Simulation summary

HSE06 (relaxed in HSE06) gives the O-site N dopant in a-InGaZnO$_{4}$ (3 K/ps quench) (O site with bonds of 1.88 Å to Ga, 2.02 and 2.10 Å to Zn and 2.29 Å to In before substitution) (remark: a learned potential made the glass; not checked against measurements, and a related check on crystals missed; one site in one model) a transition level below conduction band (0/-1) of 0.86 eV and a transition level above valence band (0/-1) of 1.80 eV.

r²SCAN predicts that interstitial oxygen in amorphous indium gallium zinc oxide (In:Ga:Zn = 1:1:2) (site that forms a peroxide in charge state 0, with one O bonded to Zn at 1.96 Å and In at 2.16 Å and the other to Zn at 2.00 and 2.25 Å) (remark: a learned potential made the glass; not checked against measurements, and a related check on crystals missed; a single hole may be bound too weakly; one site in one model) has a transition level below conduction band (0/-1) of 0.45 eV, a transition level below conduction band (-1/-2) of 0.85 eV, a transition level above valence band (0/-1) of 0.98 eV and a transition level above valence band (-1/-2) of 0.57 eV.